Zn₄CdSe₂Te₃ (Cm, No. 8) by DFT-r2SCAN → harmonic mean of the directional hole effective masses 0.249 mₑ
AlCsSe₂ (C2/c, No. 15) by MVS → harmonic mean of the directional hole effective masses 1.644 mₑ